Calculations on Ga₃Pt₂PdZr₃Li₃ (space group Imm2, no. 44) with r2SCAN+D3(BJ)-ATM (remark: doubtful) yield a m_h* (harmonic average over directions) of 0.780 m_0.
With r²SCAN, we obtain for Cs4STe (space group R-3m) (remark: doubtful) a m_h* (harmonic average over directions) of 2.411 m_0.
With GGA-PBEsol, we obtain for TiSi5C6 (space group P3m1) a m_h* (harmonic average over directions) of 0.779 m_0, a polycrystalline shear modulus in the Voigt-Reuss-Hill approximation of 85.59 GPa, an aggregate Young's modulus Y (VRH) of 226.1 GPa, an elastic modulus C11 of 442.3 GPa and an elastic modulus C12 of 112.8 GPa.
Calculations on ordered CsAuSe₁.₅S₀.₅ (space group Amm2, no. 38) with r²SCAN yield a m_h* (harmonic average over directions) of 1.093 m_0.